Calculated properties

* In8As7P (F-43m), holes: r²SCAN with spin–orbit coupling (remark: The undoped crystal's own electrons and holes change the coefficient by 10 μV/K or more up to 10¹⁸ per cm³ at 300 K, up to 10¹⁹ at 600 K and up to 10¹⁹ at 900 K, and the second set's often at heavier doping and lower temperature too. Those values, of which some even have their sign reversed, hang on the gap, and on giving electrons and holes the same relaxation time. r2SCAN usually makes a gap too narrow. HSE06 gives these bands a gap of 0.47 eV) thermoelectric power at 600 K and a carrier density of 1e+18 cm⁻³ -48 μV/K, thermoelectric power at 600 K and a carrier density of 1e+19 cm⁻³ 310 μV/K, thermoelectric power at 600 K and a carrier density of 1e+20 cm⁻³ 189 μV/K, thermoelectric power at 600 K and a carrier density of 1e+21 cm⁻³ 77 μV/K
* Cs2NaErCl6 (Fm-3m), holes: r²SCAN with spin–orbit coupling thermoelectric power at 600 K and a carrier density of 1e+18 cm⁻³ 795 μV/K, thermoelectric power at 600 K and a carrier density of 1e+19 cm⁻³ 596 μV/K, thermoelectric power at 600 K and a carrier density of 1e+20 cm⁻³ 398 μV/K, thermoelectric power at 600 K and a carrier density of 1e+21 cm⁻³ 200 μV/K
* cubic Ca3AsCl3 (Pm-3m), holes: r²SCAN with spin–orbit coupling thermoelectric power at 600 K and a carrier density of 1e+18 cm⁻³ 566 μV/K, thermoelectric power at 600 K and a carrier density of 1e+19 cm⁻³ 369 μV/K, thermoelectric power at 600 K and a carrier density of 1e+20 cm⁻³ 188 μV/K, thermoelectric power at 600 K and a carrier density of 1e+21 cm⁻³ 80 μV/K
* mercury indium sulfide thiospinel, electrons: r²SCAN with spin–orbit coupling thermoelectric power at 600 K and a carrier density of 1e+18 cm⁻³ -286 μV/K, thermoelectric power at 600 K and a carrier density of 1e+19 cm⁻³ -119 μV/K
* trigonal Na2ThF6 (P321), holes: HSE06 with spin–orbit coupling thermoelectric power at 600 K and a carrier density of 1e+18 cm⁻³ 813 μV/K, thermoelectric power at 600 K and a carrier density of 1e+19 cm⁻³ 614 μV/K, thermoelectric power at 600 K and a carrier density of 1e+20 cm⁻³ 416 μV/K, thermoelectric power at 600 K and a carrier density of 1e+21 cm⁻³ 218 μV/K
* tetragonal AgHg2InS4 (I-42m), electrons: r²SCAN with spin–orbit coupling (remark: The undoped crystal's own electrons and holes change the coefficient by 10 μV/K or more up to 10¹⁸ per cm³ at 600 K and up to 10¹⁹ at 900 K, and the second set's often at heavier doping and lower temperature too. Those values hang on the gap, and on giving electrons and holes the same relaxation time. r2SCAN usually makes a gap too narrow. HSE06 gives these bands a gap of 0.90 eV) thermoelectric power at 600 K and a carrier density of 1e+18 cm⁻³ -185 μV/K, thermoelectric power at 600 K and a carrier density of 1e+19 cm⁻³ -105 μV/K
* monoclinic La2Ti3O9 (C2/m), holes: r²SCAN with spin–orbit coupling thermoelectric power at 600 K and a carrier density of 1e+18 cm⁻³ 784 μV/K, thermoelectric power at 600 K and a carrier density of 1e+19 cm⁻³ 586 μV/K, thermoelectric power at 600 K and a carrier density of 1e+20 cm⁻³ 388 μV/K, thermoelectric power at 600 K and a carrier density of 1e+21 cm⁻³ 191 μV/K
* monoclinic LaAsO3 (P21/m), holes: r²SCAN with spin–orbit coupling thermoelectric power at 600 K and a carrier density of 1e+18 cm⁻³ 702 μV/K, thermoelectric power at 600 K and a carrier density of 1e+19 cm⁻³ 504 μV/K, thermoelectric power at 600 K and a carrier density of 1e+20 cm⁻³ 309 μV/K, thermoelectric power at 600 K and a carrier density of 1e+21 cm⁻³ 139 μV/K